(1̄11)-oriented monoclinic ZrO₂ after surface hydroxylation (4.5 × 10¹⁴ OH/cm² in bridging sites), C atom (bonded to 2 O and C, and to O of the surface) of intact adsorbed CF3COOH, coverage 0.75 per nm²
functional: PBEsol ΔSCF on r2SCAN+rVV10 geometries
remark: its lab check passed, but had no case like this; at best metastable, as a reacted form is lower; a bond of the surface opens
C 1s core ionization energy (relative to the vacuum level of the surface with no adsorbate, calibrated using one experimental peak): 294.03 eV

isolated Fe adatom on H-terminated Si(100)-(2×1) (one H per dimer atom), including any reaction with the surface
functional: rev-vdW-DF2
remark: the same calculation in r2SCAN+rVV10 missed its lab check; an atom lies within the surface; it reacts with the surface, and a lower structure may well be missing
energy gain on adsorption of an isolated atom, E(slab) + E(free atom) − E(adatom/slab): 3.35 eV

β-gallium(III) oxide, substitutional carbon impurity at the oxygen site, charge -1, spin 1/2, on the O site with 3 Ga at a mean 1.87 Å, about Cs symmetry, nucleus: Ga with 6 O at 1.94 to 2.12 Å, 3.43 Å from the atom with the most spin
functional: DD-PBE0 on HSE06 geometries
⁶⁹Ga quadrupole coupling constant: 13.7 MHz
N↑ − N↓ in the atom's Voronoi cell: 0.000 electrons

IrCl(CO)₃* → IrCl(CO)₂* + CO* on C₂H₅-precovered Ir(111) (3.9 C₂H₅/nm²), 1.03 nm² cell
functional: harmonic transition-state theory on rev-vdW-DF2
remark: this method missed its lab check on clean surfaces' barriers; the layer rearranges into a higher form than its reference, and a lower one may exist; may be too fast, as any rise to the separated fragments isn't counted
base-10 logarithm of the reaction probability per incident gas molecule at 300 °C, if not blocked by the layer: 0.0

perovskite SrHfO3 with 6 Sn for Hf in 8 formula units, one quasi-random cell, stress-free, space group P-1, pseudocubic axes a ≤ b ≤ c
functional: PBEsol
remark: the same calculation in r2SCAN+rVV10 missed its lab check
polar soft-mode frequency ωSM along a: 137 cm-1
frequency of the soft mode polarized along b: 145 cm-1
c-axis soft-mode frequency: 150 cm-1
fractional soft-mode contribution to ε_ion along a: 0.27
ratio of the soft-mode dielectric strength to the ionic permittivity along b: 0.11
relative contribution of the soft mode to the lattice dielectric constant along c: 0.10

fluorinated monoclinic HfO₂(1̄11) surface (18.3 F/nm²), Mg atom (bonded to 6 C, and to F of the surface) of intact adsorbed MgCp2, coverage 0.76 per nm²
functional: r2SCAN+rVV10
remark: the surface is metastable, as it has a lower form; partly dissociated, with a bond stretched by over 18%; a bond of the surface opens
Mg-C bond length (min): 2.28 Å
Mg-C bond length (max): 2.31 Å
adsorbate–surface Mg–F bond length: 1.92 Å
height above the topmost non-hydrogen atom of the adsorbate-free surface: 1.9 Å

pristine Cu(111) after an uptake of 4.6 Br atoms nm⁻², recoil ejection of CuBr from the surface, kick along the outward normal to the group CuBr as a whole with ligands that it shared with its neighbours, which has 9 Cu-Cu and 2 Br-Cu bonds to the surface and whose Cu lies 2.02 Å below the highest atom, 0.66 nm² cell at 0 K, one trajectory after a recoil of 5.127 eV
functional: r2SCAN molecular dynamics
normal translational energy of CuBr at t = 234.66 fs: 0.29 eV
normal translational energy of CuBr at t = 342.28 fs: 0.09 eV

a-InGaO (In:Ga = 3:1), In atom (bonded to 5 O; 3.45 Å from the defect) (the lower in coupling of 2 such) at an O vacancy with one H 3.7 Å away (charge -1; as H on metal; the missing O was bonded to 2 In and 1 Ga; the metals nearest to the vacant site are In at 2.0 Å, In at 2.0 Å, In at 3.4 Å, In at 3.4 Å and In at 3.5 Å)
functional: HSE06 on r2SCAN geometries
remark: such values missed their lab check, which had only other elements; a learned potential made the glass; metals trap two of the electrons, and in HSE06 such forms are almost never as stable as charge +1; the sign means little, as η is near 1
¹¹⁵In NMR quadrupolar coupling parameter C_Q: -199 MHz

Ni(CH2CHCH2)Cp adsorbed on Ni/Si-terminated NiSi(111) precovered with 2.6 N(CH3)2 per nm², 1.16 nm² cell
functional: RPBE//rev-vdW-DF2
remark: the same calculation in rev-vdW-DF2 missed its lab check on clean surfaces; it binds differently on the clean surface
adsorption energy penalty vs. the clean surface (positive = weaker binding): 1.62 eV

AlH(CH3)Cl adsorbed on Al/Cu-terminated θ-CuAl2(101)
functional: rev-vdW-DF2
remark: this method missed its lab check on binding energies
adsorption free energy in the harmonic approximation at 200 °C and 10 Pa: -0.12 eV
adsorption free energy in the harmonic approximation at 300 °C and 10 Pa: 0.14 eV
adsorption free energy in the harmonic approximation at 400 °C and 10 Pa: 0.41 eV

dissociation of adsorbed Si₃H₈ into adsorbed SiH₃SiHSiH₃ and H on Br-covered, Si-terminated tetragonal WSi₂(112) (6.4 Br nm⁻²), 1.24 nm² cell
functional: RPBE//rev-vdW-DF2
remark: the layer has a lower arrangement that the search missed; the surface itself rearranges; the layer rearranges into a higher form than its reference, and a lower one may exist
saddle-point energy with respect to the gaseous reactant: 2.34 eV
difference in gas-referenced transition-state energy between the covered and clean surfaces (covered − clean): 1.64 eV

amorphous SiO₂ with 4.1×10¹⁴ OH/cm², reaction O-H* + O-Mn(EtCp)* → (O)2Mn* + EtCpH (later ligand exchange; following O-H* + Mn(EtCp)2 → O-Mn(EtCp)* + EtCpH; the grafted Mn is bonded to one O and one OH of the surface), 1.45 nm² cell
functional: RPBE//r2SCAN+rVV10
remark: r2SCAN+rVV10 missed its lab check on barriers; one patch of a glass that a learned potential made; the reference surface isn't in its lowest form
Ea from the start of the path: 0.57 eV
barrier for the back reaction of the adsorbed products: 0.41 eV
overall kinetic barrier for reaction and desorption (largest cumulative climb between any state and a later one): 0.57 eV

Al₂O₃(0001) (α phase, bare surface), band of the Si-O stretch of O bonded to three Al and Si (mixed with the symmetric Al-O stretch of O bonded to three Al and Si; one mode per cell) at the reacting site after the step SiMe2(NMe2)2 → SiMe2(NMe2)* + NMe2*, 1.4 nm² cell
functional: rev-vdW-DF2
remark: not checked against measurements; other bonds also changed, which the equation doesn't show; the product may have lower forms
IIR per cell (E ⊥ surface): 91 km/mol

HZO (space group Pc), hydrogen–yttrium complex (Hᵢ–Y(Hf)), polar orthorhombic phase, Hf and Zr in alternate (001) planes, charge +1, spin 1/2, about C1 symmetry
functional: DD-PBE0 on HSE06 geometries
sum of H atomic spin populations: 0.00 electrons
sum of Hf atomic spin populations: -0.01 electrons
sum of O atomic spin populations: 1.04 electrons
sum of Y atomic spin populations: 0.00 electrons
sum of Zr atomic spin populations: -0.03 electrons

β-Si₃N₄(0001) surface with 6.0 NH₂/nm² and 6.0 NH/nm², reaction N-SiH2(NHtBu)* + NH2 → N-SiH2(NH2)* + NHtBu (ligand's substitution by a radical; following N-H* + SiH2(NHtBu)2 → N-SiH2(NHtBu)* + tBuNH2; the grafted Si is bonded to one NH of the surface), 1.50 nm² cell
functional: HSE06-D3(BJ)//r2SCAN+rVV10
remark: not checked against measurements; a barrierless path may exist
Ea from the start of the path: 0.08 eV
apparent activation energy (TS relative to the separated reactants): -0.15 eV
barrier for the back reaction of the adsorbed products: 0.47 eV
overall kinetic barrier for reaction and desorption (largest cumulative climb between any state and a later one): 0.38 eV

isolated Ti atom adsorbed on 1L-MoS₂ at +3% biaxial strain
functional: r2SCAN+rVV10
remark: may depend on the cell and k-mesh; functionals disagree on its spin
nearest-neighbor S distance at the saddle point of the minimum-barrier hop: 2.30 Å
Δz from the clean surface's topmost atom, at the saddle point of the hop with the lowest activation energy: 1.44 Å
q_Bader at the saddle point of the easiest hop: 1.20 e
abs(ms) of the adatom from Hirshfeld partitioning, saddle point of the lowest-barrier hop: 2.13 μ_B

reaction AlCpI2* → AlI2* + (Cp)* on Al-terminated NiAl(100)
functional: r2SCAN+rVV10//rev-vdW-DF2
remark: the same calculation in rev-vdW-DF2 missed its lab check; the top lies below the separated reactants or products
saddle-point energy with respect to the gaseous reactant: -3.49 eV

a-GaZnO (Ga:Zn = 1:5), mean spectrum of 56 random O atoms, defect-free, 1 eV broadening, energy scale calibrated to ZnO's measured peak
functional: r2SCAN with a full core hole
remark: such values missed their lab check; a learned potential made the glass
O K-edge absorption threshold (taken at a cross-section of 0.25 Mb): 532.22 eV
O K-edge XAS centroid (528–548 eV): 538.62 eV
oxygen K-shell absorption peak energy Ep (only peak): 534.9 eV

Mo(110)–amorphous Al₂O₃–Mo(110) junction with O added at an areal density of 6.2 nm⁻², Mo atom (bonded to 1 O at 2.06 Å and 9 Mo at 2.59 to 3.24 Å; 4.3 Å from the defect's centre; in the electrode's outer plane) at N on O's site (1.0 Å outside the electrode's outer plane) in a stack
functional: PBEsol ΔSCF on r2SCAN geometries
remark: atoms' shifts narrowly missed their lab check; one small model of the interface; the stack has a lower, rebuilt form; includes a wider rearrangement of the stack; atoms move off their sites
Mo 3d5/2 XPS peak position in binding energy (EF = 0, calibrated to one measured peak): 228.05 eV
ΔBE of Mo 3d (reference: mean line inside the electrode, defect absent): -0.08 eV
initial-state part of ΔEB(Mo 3d) w.r.t. the mean EB of interior electrode sites with the defect absent: -0.03 eV
Mo 3d BE shift due to core-hole screening, relative to the mean line inside the electrode with the defect absent: -0.05 eV

the gas-phase ligand exchange ZrHCl3 + AlH3 → ZrH2Cl2 + AlH2Cl
functional: collision-limit rate theory on PBE0-D3(BJ)//ωB97X-D3(BJ)
remark: not checked against measurements; no saddle was found, and the real rate may be far lower; the pair may be trapped as a complex
upper-bound log₁₀[k∞(100 °C)/(cm³ molec⁻¹ s⁻¹)]: -15.5
upper-bound log₁₀[k∞(200 °C)/(cm³ molec⁻¹ s⁻¹)]: -13.9
upper-bound log₁₀[k∞(300 °C)/(cm³ molec⁻¹ s⁻¹)]: -12.9
upper-bound log₁₀[k∞(400 °C)/(cm³ molec⁻¹ s⁻¹)]: -12.2

zinc-blende GaP (space group F-43m), Zr on Ga's site, charge -1, spin 1, about Td symmetry, nucleus: Ga with 4 P at 2.36 Å, 6.69 Å from the atom with the most spin, mean of 12 alike
functional: DD-PBE0 on HSE06 geometries
remark: a mean over unlike nuclei or directions; the isotropic part lacks core polarization
⁶⁹Ga isotropic hyperfine coupling: 5.10 MHz
⁶⁹Ga anisotropic hyperfine parameter b (A∥ = a + 2b): 0.07 MHz

clean (111) surface of aluminum, gain peak (mostly the antisymmetric C-H stretch of CH3 bonded to N) in the infrared difference spectrum (after less before, reacting groups only, field normal to the surface, 20 cm-1 line width) of the step SiMe3(NMe2) → SiMe3* + NMe2*, 1.1 nm² cell
functional: r2SCAN+rVV10
remark: not checked against measurements; the product may have lower forms
IR band strength gained per cell, quoted for a single line with the same peak height: 13 km/mol

saddle-point configuration for an inward N hop at the Si-terminated NiSi₂(111) surface, the most weakly bound atom of an adsorbed layer of 5.9 N atoms/nm² (3 per cell), with the others left on the surface, between its most stable site on the surface and that up to 2.58 Å deep
functional: rev-vdW-DF2
remark: the layer reconstructs the surface, and other reconstructions may be lower; a whole plane shifted sideways, so it may depend on the slab's size; the saddle leads to a state with a displaced host atom
N z-coordinate relative to the top atoms of the clean slab (positive towards vacuum): -0.26 Å
minimum N–Si interatomic distance: 1.78 Å
minimum N–Ni interatomic distance: 1.93 Å
distance from N to its nearest N neighbor in the adlayer: 2.96 Å
N Bader charge: -1.91 e

solid Cd(C6H16N2)(hfac)2 (C6H16N2 has SMILES CCN(CC)CCN), molecular crystal, space group Pbca, 8 formula units per primitive cell, an ordered model of a disordered crystal
functional: PBE0-D4//rev-vdW-DF2
remark: the same calculation in rev-vdW-DF2 missed its lab check on differences between like compounds
static energy of sublimation ΔE_sub, phonons and molecular vibrations excluded: 136.4 kJ/mol
estimated sublimation enthalpy ΔH_sub at 298 K (static ΔE_sub − 2RT): 131.4 kJ/mol
static sublimation energy (D4 dispersion term only): 123.6 kJ/mol